| compound | system | functional | remark | energy of molecular adsorption, with negative values meaning bound [eV] |
|---|---|---|---|---|
| hydroxylated monoclinic ZrO2(-111), with 4.5 bridging OH per nm² | tetrakis(dimethylamido)hafnium adsorbed, 1.33 nm² cell | optB88-vdW//r2SCAN+rVV10 | not checked against measurements; includes a rearrangement of the surface | -2.74 |
| amorphous Al₂O₃ surface with an OH density of 7.2 nm⁻² | 1,2-ethanedithiol adsorbed, 1.11 nm² supercell | optB88-vdW//r2SCAN+rVV10 | not checked against measurements; one patch of a glass that a learned potential made; the slab has a lower form | -1.11 |
| amorphous SiO2 with 4.1 OH per nm² | H2 adsorbed on a full inhibitor layer of (diethylamino)trimethylsilane (bound by SiMe3(NEt2) + H* → SiC3H9* + C4H11N; 2.8 per nm²), 1.45 nm² cell | rev-vdW-DF2//r2SCAN+rVV10 | r2SCAN+rVV10 missed its lab check on layers' densities and losses; one patch of a glass that a learned potential made; the slab has a lower form | -0.04 |
| clean ruthenium (0001) surface | (cyclopentadienyl)tris(dimethylamido)hafnium adsorbed on a full inhibitor layer of isopropanol (bound by iPrOH → C3H7O* + ½ H2; 3.8 per nm²), 1.57 nm² supercell | r2SCAN+rVV10 | not checked against measurements | -0.66 |
| bare TiN(100) | bis(cyclopentadienyl)dihydridomolybdenum adsorbed on a full inhibitor layer of aniline (bound by aniline → C6H6N* + ½ H2; 4.5 per nm²), 1.78 nm² cell | optB88-vdW//r2SCAN+rVV10 | not checked against measurements; its electronic state is in doubt | -0.65 |
| clean platinum (111) surface | pyridine adsorbed, 1.07 nm² supercell | RPBE//r2SCAN+rVV10 | not checked against measurements; its electronic state is in doubt | 0.18 |
| model native oxide of W: a-WO₃, 4.1 OH nm⁻² | MoO2Cl2 adsorbed, 1.46 nm² supercell | r2SCAN+rVV10 | not checked against measurements; one patch of a glass that a learned potential made | -0.76 |
| amorphous HfO2 with 6.7 OH per nm² | HfCl4 adsorbed on a full inhibitor layer of 2,2,6,6-tetramethyl-3,5-heptanedione (enol) (bound by Hthd + OH* → C11H19O2* + H2O; 1.7 per nm²), 1.19 nm² cell | HSE06-D3(BJ)//r2SCAN+rVV10 | not checked against measurements; one patch of a glass that a learned potential made | -0.60 |
| clean tungsten (110) surface | (cyclopentadienyl)tris(dimethylamido)hafnium adsorbed on a full inhibitor layer of isopropanol (bound by iPrOH → C3H7O* + ½ H2; 4.0 per nm²), less one molecule per cell,, 1.48 nm² supercell | r2SCAN+rVV10 | not checked against measurements | -0.76 |
| amorphous MoO₃ with 4.1 OH/nm² (model of the native oxide on Mo) | tetrakis(dimethylamido)hafnium adsorbed on a full inhibitor layer of aniline (bound by aniline + OH* → C6H6N* + H2O; 2.7 per nm²), 1.46 nm² supercell | optB88-vdW//r2SCAN+rVV10 | not checked against measurements; one patch of a glass that a learned potential made | -2.03 |
| clean copper (111) surface | tetrakis(dimethylamido)hafnium adsorbed on a full inhibitor layer of diethyl sulfide (bound by Et2S → C4H9S* + ½ H2; 2.7 per nm²), less one molecule per cell,, 1.48 nm² supercell | rev-vdW-DF2//r2SCAN+rVV10 | not checked against measurements | -0.85 |
| Si(100)-(2×1) with two H per dimer, one on each dimer atom | MoO2Br2 adsorbed, 1.18 nm² supercell | optB88-vdW//r2SCAN+rVV10 | not checked against measurements | -0.56 |